We ran r²SCAN+rVV10 on As₂O₈W (space group C2/m, monoclinic) and found that its CB effective mass mn* within the layers is 0.80 m₀, its electron effective mass for density of states calculations is 2.2 m₀, its effective density of states for electrons at room temperature is 8.4e+19 cm⁻³, its ΔE to next CB is 0.01 eV, its hole eff. mass is 8.5 m₀ and its effective hole mass in the layer plane is 5.7 m₀. When C₄H₄CuN₃O₃ (space group Pnma, orthorhombic) is calculated with r²SCAN+rVV10, the CB effective mass mn* within the layers is 1.9 m₀, the electron effective mass for density of states calculations is 1.8 m₀, the effective density of states for electrons at room temperature is 5.9e+19 cm⁻³, the ΔE to next CB is 0.14 eV, the hole eff. mass is 7.2 m₀ and the effective hole mass in the layer plane is 5.4 m₀. When C₁₀H₁₈CaCl₂N₂O₄ (space group P2₁/c, monoclinic) is calculated with r²SCAN+rVV10, the CB effective mass mn* within the layers is 6.0 m₀, the electron effective mass for density of states calculations is 8.2 m₀, the effective density of states for electrons at room temperature is 5.9e+20 cm⁻³, the ΔE to next CB is 0.00 eV, the hole eff. mass is 15 m₀ and the effective hole mass in the layer plane is 11 m₀. When Br₈Cd₃Cu₂ (space group C2/m, monoclinic) is calculated with r²SCAN+rVV10, the CB effective mass mn* within the layers is 0.26 m₀, the electron effective mass for density of states calculations is 0.27 m₀, the effective density of states for electrons at room temperature is 3.5e+18 cm⁻³, the ΔE to next CB is 0.72 eV, the hole eff. mass is 3.0 m₀ and the effective hole mass in the layer plane is 2.1 m₀. We ran r²SCAN+rVV10 on RbNbOI4 (space group C2) and found that its CB effective mass mn* within the layers is 1.4 m₀, its electron effective mass for density of states calculations is 2.6 m₀, its effective density of states for electrons at room temperature is 1e+20 cm⁻³, its ΔE to next CB is 0.97 eV, its hole eff. mass is 1.1 m₀ and its effective hole mass in the layer plane is 0.82 m₀. When C3H5KN4O3S (space group P21/c) is calculated with r²SCAN+rVV10, the CB effective mass mn* within the layers is 6.2 m₀, the electron effective mass for density of states calculations is 8.3 m₀, the effective density of states for electrons at room temperature is 6e+20 cm⁻³, the ΔE to next CB is 0.00 eV, the hole eff. mass is 16 m₀ and the effective hole mass in the layer plane is 10 m₀. We ran r²SCAN+U+rVV10 on MnH2Cl2 (space group C2/m) and found that its CB effective mass mn* within the layers is 1.2 m₀, its electron effective mass for density of states calculations is 3.3 m₀, its effective density of states for electrons at room temperature is 1.5e+20 cm⁻³, its separation between the lowest conduction band and the next one of the same spin is 0.93 eV, its separation between the spin-up and spin-down conduction band minima is 1.00 eV and its hole eff. mass is 2.8 m₀. When H₆ILi (space group Immm, orthorhombic) is calculated with r²SCAN+rVV10, the CB effective mass mn* within the layers is 0.83 m₀, the electron effective mass for density of states calculations is 4.1 m₀, the effective density of states for electrons at room temperature is 2.1e+20 cm⁻³, the ΔE to next CB is 0.54 eV, the hole eff. mass is 2.0 m₀ and the effective hole mass in the layer plane is 1.4 m₀. When Sn(IO3)4 (space group P-1) is calculated with r²SCAN+rVV10, the CB effective mass mn* within the layers is 1.2 m₀, the electron effective mass for density of states calculations is 1.5 m₀, the effective density of states for electrons at room temperature is 4.8e+19 cm⁻³, the ΔE to next CB is 0.71 eV, the hole eff. mass is 2.4 m₀ and the effective hole mass in the layer plane is 2.9 m₀. We ran r²SCAN+rVV10 on AlS (aluminum monosulfide) (space group C2/m, monoclinic) and found that its CB effective mass mn* within the layers is 0.92 m₀, its electron effective mass for density of states calculations is 2.1 m₀, its effective density of states for electrons at room temperature is 7.4e+19 cm⁻³, its ΔE to next CB is 0.21 eV, its hole eff. mass is 1.3 m₀ and its effective hole mass in the layer plane is 1.9 m₀. We ran r²SCAN+rVV10 on Br₆PbPu (space group C2/m, monoclinic) and found that its CB effective mass mn* within the layers is 2.7 m₀, its electron effective mass for density of states calculations is 5.4 m₀, its effective density of states for electrons at room temperature is 3.1e+20 cm⁻³, its separation between the lowest conduction band and the next one of the same spin is 0.24 eV, its separation between the spin-up and spin-down conduction band minima is 1.18 eV and its hole eff. mass is 0.97 m₀. When Al2Si2O5(OH)4 (space group Cc) is calculated with r²SCAN+rVV10, the CB effective mass mn* within the layers is 0.49 m₀, the electron effective mass for density of states calculations is 0.48 m₀, the effective density of states for electrons at room temperature is 8.4e+18 cm⁻³, the ΔE to next CB is 0.65 eV, the hole eff. mass is 16 m₀ and the effective hole mass in the layer plane is 12 m₀. When Ge₃I₂Se₂ (space group C2/m, monoclinic) is calculated with r²SCAN+rVV10, the CB effective mass mn* within the layers is 0.17 m₀, the electron effective mass for density of states calculations is 0.65 m₀, the effective density of states for electrons at room temperature is 1.3e+19 cm⁻³, the ΔE to next CB is 0.18 eV, the hole eff. mass is 0.20 m₀ and the effective hole mass in the layer plane is 0.15 m₀. We ran r²SCAN+rVV10 on Ti2N2BrCl (space group Pmm2) and found that its CB effective mass mn* within the layers is 0.30 m₀, its electron effective mass for density of states calculations is 1.3 m₀, its effective density of states for electrons at room temperature is 3.9e+19 cm⁻³, its ΔE to next CB is 1.15 eV, its hole eff. mass is 0.38 m₀ and its effective hole mass in the layer plane is 0.26 m₀. We ran r²SCAN+rVV10 on CdGaCl4 (space group P-1) and found that its CB effective mass mn* within the layers is 0.73 m₀, its electron effective mass for density of states calculations is 0.73 m₀, its effective density of states for electrons at room temperature is 1.6e+19 cm⁻³, its ΔE to next CB is 0.57 eV, its hole eff. mass is 6.3 m₀ and its effective hole mass in the layer plane is 6.0 m₀. We ran r²SCAN+rVV10 on C6H18I4N2Pb (space group P21/c) and found that its CB effective mass mn* within the layers is 0.31 m₀, its electron effective mass for density of states calculations is 0.91 m₀, its effective density of states for electrons at room temperature is 2.2e+19 cm⁻³, its ΔE to next CB is 0.24 eV, its hole eff. mass is 0.69 m₀ and its effective hole mass in the layer plane is 0.46 m₀. We ran r²SCAN+rVV10 on LiBr7 (space group P-1) and found that its CB effective mass mn* within the layers is 0.20 m₀, its electron effective mass for density of states calculations is 3.3 m₀, its effective density of states for electrons at room temperature is 1.5e+20 cm⁻³, its ΔE to next CB is 0.00 eV, its hole eff. mass is 5.5 m₀ and its effective hole mass in the layer plane is 13 m₀. When In₄S₃Se (space group Pmn2₁, orthorhombic) is calculated with r²SCAN+rVV10, the CB effective mass mn* within the layers is 0.46 m₀, the electron effective mass for density of states calculations is 0.50 m₀, the effective density of states for electrons at room temperature is 8.9e+18 cm⁻³, the ΔE to next CB is 0.59 eV, the hole eff. mass is 1.1 m₀ and the effective hole mass in the layer plane is 1.1 m₀. We ran r²SCAN+rVV10 on EuI₄Sn (space group C2/m, monoclinic) and found that its CB effective mass mn* within the layers is 0.37 m₀, its electron effective mass for density of states calculations is 0.46 m₀, its effective density of states for electrons at room temperature is 7.9e+18 cm⁻³, its separation between the lowest conduction band and the next one of the same spin is 0.59 eV, its separation between the spin-up and spin-down conduction band minima is 0.03 eV and its hole eff. mass is 25 m₀. We ran r²SCAN+rVV10 on Sr(OH)I·4H₂O (space group P1̄, triclinic) and found that its CB effective mass mn* within the layers is 0.38 m₀, its electron effective mass for density of states calculations is 0.41 m₀, its effective density of states for electrons at room temperature is 6.7e+18 cm⁻³, its ΔE to next CB is 1.64 eV, its hole eff. mass is 2.0 m₀ and its effective hole mass in the layer plane is 1.4 m₀. We ran r²SCAN+rVV10 on Br₆CdTe (space group C2/m, monoclinic) and found that its CB effective mass mn* within the layers is 1.1 m₀, its electron effective mass for density of states calculations is 4.4 m₀, its effective density of states for electrons at room temperature is 2.3e+20 cm⁻³, its ΔE to next CB is 0.03 eV, its hole eff. mass is 1.1 m₀ and its effective hole mass in the layer plane is 0.84 m₀. We ran r²SCAN+U+rVV10 on F₁₁OV₃ (space group P2₁, monoclinic) and found that its CB effective mass mn* within the layers is 18 m₀, its electron effective mass for density of states calculations is 9.7 m₀, its effective density of states for electrons at room temperature is 7.6e+20 cm⁻³, its separation between the lowest conduction band and the next one of the same spin is 0.00 eV, its separation between the spin-up and spin-down conduction band minima is 0.09 eV and its hole eff. mass is 8.6 m₀. When SbSe₄V (space group C2/m, monoclinic) is calculated with r²SCAN+rVV10, the CB effective mass mn* within the layers is 0.40 m₀, the electron effective mass for density of states calculations is 1.5 m₀, the effective density of states for electrons at room temperature is 4.8e+19 cm⁻³, the separation between the lowest conduction band and the next one of the same spin is 0.20 eV, the hole eff. mass is 0.47 m₀ and the effective hole mass in the layer plane is 2.0 m₀. We ran r²SCAN+U+rVV10 on Br₆Ge₂Mn (space group C2/m, monoclinic) and found that its CB effective mass mn* within the layers is 0.36 m₀, its electron effective mass for density of states calculations is 0.63 m₀, its effective density of states for electrons at room temperature is 1.2e+19 cm⁻³, its separation between the lowest conduction band and the next one of the same spin is 0.04 eV, its hole eff. mass is 1.3 m₀ and its effective hole mass in the layer plane is 1.2 m₀.